First-principles data

[r²SCAN+rVV10] W4SeTe7 (space group Cm), +0.8% uniaxial strain along [001]: lowest optical phonon frequency at Γ (imaginary shown as negative) = 21.32 cm^-1
[GGA-PBEsol] GeSbAs2 (space group Cm, no. 8): density of electronic states g(E) within roughly 0.2 eV on either side of the Fermi level = 0.385 states/eV per atom, mean magnitude of the group velocity on the Fermi surface = 8.473 10⁵ m/s, unscreened plasma energy averaged over polarisation directions = 6.673 eV, direction-averaged ρλ = 12.02 10⁻¹⁶ Ω m²
[GGA-PBEsol] K2Li2ThS4 (space group C2/m, no. 12): ε(0) = 11.0
[SevenNet-0 (machine-learned potential)] RbK2ReO4 (space group I-4, no. 82): lowest optical phonon frequency at Γ (imaginary shown as negative) = 67.99 cm^-1
[GGA-PBEsol] Ga5P3Sb2 (space group R3m), +1% biaxial strain in the (11-20) plane (remark: without LO-TO splitting): top zone-centre optical mode = 348 cm^-1
[DFT-LDA] MnNbAl (space group P63/mmc, no. 194): total magnetic moment per atom = 0.67 μB/atom
[GGA-PBEsol] D019 Fe3Ga (space group P63/mmc), -0.8% uniaxial strain along [0001]: average transverse strain = 0.170 %
[r²SCAN+D4] BaTl2As2 (space group R-3m, no. 166) (remark: doubtful: it includes the strain energy of another functional's geometry): heat of formation = -0.54 eV/atom
[rigid-ion Morse (force field)] ordered Mg0.8Zn0.2O (space group I4/mmm, no. 139): G_VRH = 103.0 GPa, Young's modulus E in the Hill approximation = 257.5 GPa, elastic tensor component C11 = 311.7 GPa, elastic tensor component C12 = 94.80 GPa, elastic tensor component C13 = 108.5 GPa, elastic tensor component C33 = 300.7 GPa
[HSE] In3Al2P2Sb3 (space group R3m), +1.5% uniaxial strain along [1-100]: ΔE vs. the undeformed cell = 1.551 meV per atom, tension-positive uniaxial stress = 1.115 GPa
[HSE] HfNbVN3 (space group Cm, no. 8): calculated E_g = 0.00 eV
[GGA-PBEsol] ZrNbRu2 (space group Fm-3m, no. 225) (remark: doubtful: two programs disagree under PBEsol): room-temperature resistivity = 43.4 micro-ohm cm